| Formula | System | Method | Remark | Result |
|---|---|---|---|---|
| short-circuited Al(111)/ZrO2(001)/Al(111) capacitor with a polar Pca2_1 film | 8 cation planes thick, fcc Al strained to fit the film, abrupt single-domain model, polarization counted from cubic fluorite, at the interface that the polarization points toward | r2SCAN+rVV10 | not checked against measurements; the electrode is strained by up to 6.5% | interfacial O–Al contact density (O in the film, Al in the electrode) 7.5 per nm²; minimum O(film)–Al(electrode) interatomic distance d_min 1.87 Å; avg. contact length, film O to electrode Al 1.87 Å; interfacial Zr–Al contact density (Zr in the film, Al in the electrode) 30.0 per nm²; minimum Zr(film)–Al(electrode) interatomic distance d_min 2.93 Å; avg. contact length, film Zr to electrode Al 3.09 Å |
| a shorted capacitor of polar (Pca21) ZrO2 (001) between IrAl(110) electrodes | 8 cation planes thick, CsCl-type IrAl strained to fit the film, abrupt single-domain model, polarization counted from cubic fluorite, at the interface that the polarization points toward | r2SCAN+rVV10 | not checked against measurements | interfacial O–Al contact density (O in the film, Al in the electrode) 3.8 per nm²; minimum O(film)–Al(electrode) interatomic distance d_min 1.82 Å; avg. contact length, film O to electrode Al 1.89 Å; interfacial O–Ir contact density (O in the film, Ir in the electrode) 2.5 per nm²; minimum O(film)–Ir(electrode) interatomic distance d_min 2.10 Å; avg. contact length, film O to electrode Ir 2.16 Å |
| metal-ferroelectric-metal stack of (001)-oriented P4mm BaTiO3 and Al(001) electrodes at zero bias | 17 cation planes thick, ending in BaO, fcc Al strained to fit the film, abrupt single-domain model, at the interface that the polarization points away from | r2SCAN+rVV10 | not checked against measurements; an electrode reconstructed | interfacial O–Al contact density (O in the film, Al in the electrode) 6.4 per nm²; minimum O(film)–Al(electrode) interatomic distance d_min 1.78 Å; avg. contact length, film O to electrode Al 1.78 Å; interfacial Ba–Al contact density (Ba in the film, Al in the electrode) 31.8 per nm²; minimum Ba(film)–Al(electrode) interatomic distance d_min 3.31 Å; avg. contact length, film Ba to electrode Al 3.56 Å |
| a shorted capacitor of polar (Pca21) Hf0.5Zr0.5O2 (001) between RhAl(110) electrodes | 8 cation planes thick, ordered alloy, CsCl-type RhAl strained to fit the film, abrupt single-domain model, polarization counted from cubic fluorite, at the interface that the polarization points away from | r2SCAN+rVV10 | not checked against measurements | interfacial O–Al contact density (O in the film, Al in the electrode) 10.1 per nm²; minimum O(film)–Al(electrode) interatomic distance d_min 1.76 Å; avg. contact length, film O to electrode Al 1.87 Å; interfacial O–Rh contact density (O in the film, Rh in the electrode) 7.6 per nm²; minimum O(film)–Rh(electrode) interatomic distance d_min 2.13 Å; avg. contact length, film O to electrode Rh 2.24 Å |
| polar o-phase (Pca21) Hf0.5Zr0.5O2(001) with RuAl(110) top and bottom contacts shorted together | 6 cation planes thick, ordered alloy, CsCl-type RuAl strained to fit the film, abrupt single-domain model, polarization counted from cubic fluorite, at the interface that the polarization points away from | r2SCAN+rVV10 | not checked against measurements | interfacial O–Al contact density (O in the film, Al in the electrode) 7.6 per nm²; minimum O(film)–Al(electrode) interatomic distance d_min 1.83 Å; avg. contact length, film O to electrode Al 1.86 Å; interfacial O–Ru contact density (O in the film, Ru in the electrode) 11.4 per nm²; minimum O(film)–Ru(electrode) interatomic distance d_min 2.14 Å; avg. contact length, film O to electrode Ru 2.22 Å |
| polar o-phase (Pca21) ZrO2(001) with RhAl(110) top and bottom contacts shorted together | 8 cation planes thick, CsCl-type RhAl strained to fit the film, abrupt single-domain model, polarization counted from cubic fluorite, at the interface that the polarization points away from | r2SCAN+rVV10 | not checked against measurements | interfacial O–Al contact density (O in the film, Al in the electrode) 8.8 per nm²; minimum O(film)–Al(electrode) interatomic distance d_min 1.76 Å; avg. contact length, film O to electrode Al 1.83 Å; interfacial O–Rh contact density (O in the film, Rh in the electrode) 6.3 per nm²; minimum O(film)–Rh(electrode) interatomic distance d_min 2.22 Å; avg. contact length, film O to electrode Rh 2.37 Å |